Simulation summary

| formula | case | method | remark | attacked-Si Bader charge [e] | atoms-in-molecules (AIM) net charge of the leaving oxygen [e] |
|---|---|---|---|---|---|
| organosilicate glass (SiCOH) with two methyl groups to three Si (modelled as Si27C18O45H54) | reaction Si-O + NH3 → Si-NH2 + H-O of one molecule with one Si-O bond, at one 1.63 Å bond picked for a low transition state, with the attacked Si bonded to 4 O, and the leaving O to 2 Si at an angle of 126° to the bond, before the molecule comes | r²SCAN+rVV10 | the glass is a bond-switching model | 3.26 | -1.64 |